{"formula": "Cu3Ga3HfTi2", "sg": "Amm2", "xc": "OFR2", "remark": "doubtful: it includes the strain energy of another functional's geometry", "mixing energy relative to HfCuGa and TiCuGa in the P-62m structure [meV per atom]": 3.730}
{"formula": "Cu3Ga3Hf2Ti", "sg": "Amm2", "xc": "WC", "remark": "doubtful: it includes the strain energy of another functional's geometry", "mixing energy relative to HfCuGa and TiCuGa in the P-62m structure [meV per atom]": 4.049}